DFT results

| formula | space group | case | theory | remark | result |
|---|---|---|---|---|---|
| ordered Hf₀.₅Zr₀.₂₅Ti₀.₂₅O₂ | P2, No. 3 | - | PBE+U | doubtful | hole mass (harmonic mean over directions) 3.040 m_e |
| HfSi₃O₈ | C2/m, No. 12 | - | GW (G₀W₀@PBE) | - | calculated band gap 5.64 eV |
| Ta₃SbN₄O₄ | Cm, No. 8 | - | HSE06@PBE | - | calculated band gap 3.59 eV |
| In2PAs | P-4m2 | +2.4% biaxial strain in the (001) plane | PBEsol | - | lattice constant a 4.333 Å; lattice constant c 5.820 Å; density 5.098 g/cm³; mean distance to the nearest neighbour 2.596 Å; shortest distance from As to its first shell of neighbours 2.638 Å; longest distance from As to its first shell of neighbours 2.638 Å |
| Zn₃GaAlO₆ | R3m, No. 160 | - | PBEsol | - | mean electron effective mass 0.22 electron masses |
| HfSn2S5Se | - | sheet | PBEsol | - | ionization potential 6.09 eV |
| In4GaSb5 | R3m | - | PET-OMAD-S (machine-learned potential) | - | shear modulus (Hill average) 20.76 GPa; Young's modulus (Hill average) 53.49 GPa; elastic constant C11 73.67 GPa; elastic constant C12 26.88 GPa; elastic constant C13 24.67 GPa; elastic constant C33 79.43 GPa |
| Cr₄CdSb₃O₁₂ | Im-3, No. 204 | - | PBE+U | - | lattice constant a 7.753 Å |
| NiNbMo2 | Fm-3m | - | PBE | - | lowest optical phonon at the zone centre (negative if imaginary) 100.3 cm⁻¹ |
| ordered Sr₀.₅Ca₀.₅CuSb | P-3m1, No. 164 | uniaxial [0001] strain of +2% | PET-OMat-S (machine-learned potential) | - | volume 25.2 Å³ per atom |
| Ta5NbN6 | Cm | at 5 GPa | r2SCAN | - | calculated band gap 0.00 eV |
| ilmenite-type ZnSiO3 | R-3 | - | MACE-MPA-0 (machine-learned potential) | - | shear modulus (Hill average) 55.83 GPa; Young's modulus (Hill average) 151.0 GPa; elastic constant C11 373.3 GPa; elastic constant C12 142.9 GPa; elastic constant C13 72.50 GPa; elastic constant C33 259.7 GPa |